Simulation summary

A Te-on-Sb substitution (Te_Sb) in AlSb (F4̄3m) (6.25% Te doping) was studied in PBE, where its a-axis length equals 6.248 Å, its mean distance between the dopant and its 4 nearest neighbours equals 2.791 Å and its change in cell volume per atom equals 0.790 %.

a (001)-oriented HfZrO₄ surface (P2₁/c) (slab thickness = 5.4 Å) was studied in HSE06@PBE, where its ionization potential (IP) equals 7.91 eV.